Simulation summary

| crystal | space group | case | functional | remark | vacuum work function [eV] | lab value |
|---|---|---|---|---|---|---|
| RhNiAl2 | P4/mmm | (110) face, 10.4-Å-thick slab | optB88-vdW | - | 4.7 | - |
| corundum V2O3 | - | (0001) face, 9.5-Å-thick slab | DFT-PBEsol | - | 3.3 | V2O3 (R-3c): work function = 4.9 eV (photoemission spectroscopy) |
| CoPd2Ni | Pmmm | (110) face, 4.3-Å-thick slab | DFT (LDA) | - | 5.4 | - |
| ordered TaAs0.5P0.5 | - | (11-20)-oriented film, about 10 Å thick, with silicon in place of the outermost arsenic | vdW-DF-cx | - | 4.2 | - |
| Li2AgPb | F-43m | (110) face, 4.7-Å-thick slab | DFT (LDA) | - | 4.0 | - |
| ordered In0.5Ga0.5Bi | R-3m | (11-20) face, 8.5-Å-thick slab | PW91 | - | 4.2 | - |
| TiGeSi | F222 | (110) face, 6.4-Å-thick slab | DFT (LDA) | - | 4.8 | - |
| RhCoPt2 | C2/m | (010) surface, 4.0 Å film | DFT-PBEsol | - | 5.0 | - |
| SrCu2Ga | R-3m | (11-20) face, 8.4-Å-thick slab | DFT-PBEsol | - | 3.6 | - |
| L12 Pt3Zn | Pm-3m | (111) face, 8.9-Å-thick slab | optB88-vdW | - | 5.4 | - |
| HfZrC2 | R-3m | (10-10) surface, 5.7 Å film | DFT-PBEsol | - | 4.0 | - |
| SiO2 | - | (100)-oriented film, about 8 Å thick, with selenium in place of the outermost oxygen | HSEsol | doubtful: this k-mesh is coarse for a metal | 4.1 | - |
| CoNiCu | I4mm | (110) face, 3.5-Å-thick slab | DFT-PBE | - | 4.6 | - |
| Fe3CoPtNi | Amm2 | (010) surface, 5.6 Å film | DFT-r2SCAN | - | 4.6 | - |
| Ta2WCN2 | Amm2 | (010) face, 9.2-Å-thick slab | DFT-PBE | - | 4.4 | - |
| TiNbSiGe | Cm | (010) face, 7.2-Å-thick slab | DFT-PBE | - | 4.2 | - |
| YPdGe | F-43m | (110) face, 4.5-Å-thick slab | DFT-PBEsol | - | 3.2 | - |
| NiGe | - | (001)-oriented film, about 9 Å thick, with silicon in place of the outermost germanium | DFT-r2SCAN | - | 4.4 | - |
| YLiSi | P-62m | (10-10) face, 18.0-Å-thick slab | optB88-vdW | - | 3.1 | - |
| NbAs | I4_1md | (100) face, 3.4-Å-thick slab | DFT-PBE | - | 4.8 | - |
| Co | - | (0001) film, about 14 Å thick, with Pd for the outermost Co | DFT-PBE | - | 5.0 | - |
| W2MoGe2Si4 | Imm2 | (010) surface, 14.7 Å film | DFT-PBE | - | 4.8 | - |
| NbP2 | C2/m | (100) face, 7.7-Å-thick slab | DFT-PBE | - | 3.7 | - |
| MnP-type PdSi | - | (010) face, 6.8-Å-thick slab | PW91 | - | 4.6 | - |
| NbSSe | P6_3mc | isolated sheet, 4-layer | DFT-PBE | doubtful | 5.6 | - |
| TiTaCN | R3m | (11-20) face, 9.2-Å-thick slab | DFT-r2SCAN | - | 3.5 | - |
| NiCoPd | P3m1 | (11-20) face, 5.3-Å-thick slab | DFT-PBE | - | 4.5 | - |
| HfSeTe | - | phosphorus replacing selenium in a sheet, biaxial strain ε∥ = +2.4%, P doping level 12.5% | DFT-r2SCAN | - | 5.7 | - |
| marcasite-type FeSe2 | - | (100) face, 7.1-Å-thick slab | SCAN | doubtful | 4.9 | - |
| YRu2P2 | I4/mmm | (100) surface, 10.0 Å film | r²SCAN+SOC | - | 4.2 | - |
| β-tin-type InSb | I-4m2 | (100) face, 8.7-Å-thick slab | PBEsol+D3(BJ) | - | 4.4 | InSb (F-43m): work function = 4.62 eV |
| ordered Hf0.5Ti0.5Se2 | C2/m | isolated sheet, 2-layer | PBE+D3(BJ) | - | 5.3 | - |